Ca<sub>4</sub>Nb<sub>4</sub>SnGe<sub>3</sub> (space group #38)
functional: DFT-PBEsol
ΔH<sub>f</sub>: -0.43 eV/atom

TiMn<sub>2</sub>Sb (space group #225)
functional: DFT-PBEsol
remark: without LO-TO splitting
maximum zone-center phonon frequency (no LO-TO splitting): 259 1/cm

Mn2RuSn (space group F-43m), (110) surface, 6.4 Å film
functional: DFT-r2SCAN
remark: doubtful: it includes the strain energy of another functional's geometry
E<sub>surf</sub>: 1.18 J/m²

Sn5Ge8C (space group Cm), neutral Ge-on-Sn antisite (site 1 of 5), 42-atom cell, from the pure elements
functional: DFT-PBEsol
E<sub>f</sub>: 0.79 eV

Hg2InSe (space group C2/m)
functional: PET-MAD-S 1.6+D3(BJ) (machine-learned potential)
ΔH<sub>f</sub>: -0.27 eV/atom

TiTa<sub>6</sub>W<sub>5</sub> (space group #71)
functional: PET-OMat-S (machine-learned potential)
volume: 17.2 Å³/atom

AgCNS (space group C2/c), Bi substituting for S, 1 in 8
functional: DFT-r2SCAN
net magnetic moment of the simulation cell (spin only): 1 μ_B
maximum atom-resolved spin moment: 0.134 μ_B

Sc<sub>4</sub>Ag<sub>2</sub>HgAl (space group #12)
functional: DFT-PBEsol
N(E) within ~0.4 eV of E<sub>F</sub>: 0.910 states/eV per atom

MgPbSe<sub>2</sub> (100) surface (space group #12), 10.1 Å thick film
functional: rVV10
E<sub>vac</sub> − E<sub>CBM</sub>: 4.08 eV

Mg6Ag2Ga (space group P-3m1)
functional: AM05
remark: doubtful
N(E) within ~0.4 eV of E<sub>F</sub>: 0.290 states/eV per atom

Pd<sub>2</sub>Au (space group #139), neutral point defect V<sub>Pd</sub>, cell size N<sub>atoms</sub> = 27
functional: DFT-r2SCAN
mean outward NN displacement Δr around the defect: -0.034 Å
largest atomic shift in the host crystal: 0.050 Å

TiHg (110) surface (space group #123), 12.7 Å thick film
functional: DFT-HSE06
remark: doubtful: it includes the strain energy of another functional's geometry
E<sub>surf</sub>: 1.27 J/m²

InGa<sub>3</sub>Al<sub>3</sub>N<sub>7</sub> (space group #160), neutral point defect Ga<sub>Al</sub> (site 3 of 3), pure-element reservoirs, 42-atom supercell
functional: DFT-PBEsol
E<sub>f</sub>: 1.66 eV

KNO2 (space group P21/c), (001) surface, 13.4 Å film
functional: DFT (LDA)
computed minimum direct energy gap: 2.498 eV

Hg<sub>4</sub>ZnCd<sub>5</sub>S<sub>6</sub>Te<sub>4</sub> (space group #8)
functional: SevenNet-0 (machine-learned potential)
bulk modulus B: 41 GPa

Mn<sub>2</sub>Ir<sub>2</sub>Co<sub>2</sub>GaSi (space group #115), point defect Cu<sub>Ga</sub>, site fraction 1/4
functional: DFT-PBEsol
N(E) within ~0.4 eV of E<sub>F</sub>: 0.471 states/eV per atom
spin polarisation near the Fermi level: 68.21 %
net magnetic moment of the simulation cell (spin only): 34.16 μ_B
maximum atom-resolved spin moment: 3.217 μ_B